Task: estimate the r2SCAN+rVV10 result for the reaction Ru(EtCp)2 → Ru(EtCp)* + EtCp* (Ru(EtCp)2 = bis(ethylcyclopentadienyl)ruthenium) at a full inhibitor layer of aniline (bound by aniline → C6H6N* + ½ H2; 5.4 per nm²) on bare Cu(111) surface (1.48 nm² supercell) (remark: not checked against measurements; a surface atom is drawn up, over an unknown barrier; from a constrained structure, not a true saddle).
Answer: E<sub>TS</sub> relative to the separated reactants 3.39 eV, barrier height measured from the adsorbed state 3.87 eV and ΔE<sub>TS</sub>, inhibited minus uninhibited surface, each at its best site 3.53 eV

Q: What does rev-vdW-DF2//r2SCAN+rVV10 give for the reaction HfI4 → HfI3* + I* at a full inhibitor layer of pyridine (bound by pyridine → pyridine*; 2.5 per nm²) on bare Ru(0001) surface (1.57 nm² supercell) (remark: not checked against measurements; from a constrained structure, not a true saddle; the inhibitors move aside, over an unknown barrier)?
A: The E<sub>TS</sub> relative to the separated reactants is -1.39 eV and the ΔE<sub>TS</sub>, inhibited minus uninhibited surface, each at its best site is 3.55 eV.

Q: What does rev-vdW-DF2//r2SCAN+rVV10 give for the reaction [C5H7O2]* + RuCp2 → C5H5* + [C5H7O2]Ru(C5H5) (RuCp2 = bis(cyclopentadienyl)ruthenium) at a full inhibitor layer of acetylacetone (enol) (bound by Hacac + NH2* → C5H7O2* + NH3; 3.4 per nm²) on amorphous Si<sub>3</sub>N<sub>4</sub> with 4.3 NH<sub>2</sub> and 4.3 NH per 100 Å² of surface (1.16 nm² supercell) (remark: not checked against measurements; from a constrained structure, not a true saddle; its edge-sharing tetrahedra may be unusually reactive; one patch of a glass that a learned potential made; the slab has a lower form)?
A: The E<sub>TS</sub> relative to the separated reactants is 6.37 eV and the barrier height measured from the adsorbed state is 6.92 eV.

Task: estimate the r2SCAN+rVV10 result for the reaction [C2H5S]* + HfCl4 → Cl* + [C2H5S]HfCl3 at a full inhibitor layer of ethanethiol (bound by EtSH + OH* → C2H5S* + H2O; 3.3 per nm²) on amorphous HfO<sub>2</sub> with 6.7 OH per 100 Å² of surface (1.19 nm² supercell) (remark: not checked against measurements; from a constrained structure, not a true saddle; one patch of a glass that a learned potential made; the constraint may raise the top; the products lie above the transition state).
Answer: E<sub>TS</sub> relative to the separated reactants -0.57 eV

Q: What does PBE0-D3(BJ) on r2SCAN+rVV10 geometries give for the reaction P-O + H2O → P-OH + H-O of one molecule with one P-O bond in phosphosilicate glass with one P to eight Si (modelled as Si32P4O74) (at one 1.58 Å bond picked for a low transition state and for a low product, with the attacked P bonded to 4 O, and the leaving O to 1 P and 1 Si at an angle of 147° to the bond) (remark: barely checked against measurements; the glass is a bond-switching model; probably about 0.2 eV too low, to judge by coupled cluster on molecules; the highest of 2 saddles; the H passes by way of another atom; a higher saddle may lie on the way)?
A: The transition state energy E<sub>TS</sub> (referenced to the free gas and pristine glass) is 0.84 eV and the E<sub>a</sub> (from the molecule's lowest state next to the bond) is 1.32 eV.

Task: estimate the rev-vdW-DF2//r2SCAN+rVV10 result for the reaction Mo(PhEt)2 → C16H19Mo* + H* (by C-H scission; Mo(PhEt)2 = bis(ethylbenzene)molybdenum) at a full inhibitor layer of aniline (bound by aniline → C6H6N* + ½ H2; 2.0 per nm²) on bare W(110) surface (1.48 nm² supercell) (remark: not checked against measurements; a structure isn't fully relaxed).
Answer: E<sub>TS</sub> relative to the separated reactants -0.57 eV, ΔE<sub>TS</sub>, inhibited minus uninhibited surface, each at its best site 2.68 eV and reaction energy from the separated reactants to the adsorbed products -1.20 eV

Task: estimate the HSE06-D3(BJ)//r2SCAN+rVV10 result for the etch step *Ga + *AsH2 + HCl(g) → *Ga-Cl + AsH3(g) (HCl turning AsH2 into AsH3; once the site has reacted with 1 HCl) on GaAs(110), with one OH on each top Ga and one H on each top As (1.35 nm² surface cell) (remark: not checked against measurements; a barrierless path may exist; a higher saddle may lie on the way; a lower path may exist; a surface atom is also pulled from its site; the saddle covers only a later part of the step; the surface is metastable, as it has a lower form).
Answer: transition state energy with respect to the separated reactants 0.24 eV

Task: estimate the r2SCAN+rVV10 result for the reaction O-H* + HfCl4 → O-HfCl3* + HCl at a full inhibitor layer of aniline (bound by aniline + OH* → C6H6N* + H2O; 2.7 per nm²), less one molecule per cell, on amorphous TiO<sub>2</sub> with 4.1 OH per 100 Å² of surface (1.46 nm² supercell) (remark: not checked against measurements; one patch of a glass that a learned potential made).
Answer: E<sub>TS</sub> relative to the separated reactants -1.50 eV, barrier height measured from the adsorbed state 0.88 eV, ΔE<sub>TS</sub>, inhibited minus uninhibited surface, each at its best site -0.03 eV, reaction energy from the separated reactants to the adsorbed products -1.50 eV and reaction energy to the fully separated products, referenced to the separated reactants -1.15 eV